Simulation summary

r2SCAN+rVV10 gives MgH<sub>4</sub>S<sub>2</sub>I<sub>2</sub> (Cmm2) an isochoric specific heat at 298 K of 0.463 J/(g K).

DFT (r2SCAN) gives the thallium strontium vanadium oxide TlSrVO<sub>4</sub> (P2<sub>1</sub>2<sub>1</sub>2<sub>1</sub>) (T/K = 300) a frequency below which heat is carried (50%) of 35 cm-1 and a frequency below which heat is carried (90%) of 218 cm-1.

HSE06+SOC gives p-type carriers in Pb<sub>2</sub>(BO<sub>3</sub>)Br (P321) a Seebeck coefficient at 600 K (doping 1e+18 per cm³) of 739 μV/K, a Seebeck coefficient at 600 K (doping 1e+19 per cm³) of 541 μV/K, a Seebeck coefficient at 600 K (doping 1e+20 per cm³) of 345 μV/K and a Seebeck coefficient at 600 K (doping 1e+21 per cm³) of 162 μV/K.

DFT (r2SCAN) predicts that Sr<sub>2</sub>AgCuS<sub>2</sub>F<sub>2</sub> (P-4m2) (remark: has imaginary modes) has an electronic permittivity of 4.75, a refractive index of 2.18, a birefringence of 0.273, a reflectance below the gap of 0.138, an electronic polarisability of 19.0 Å³ per formula unit and a highest polar longitudinal frequency of 389 cm-1.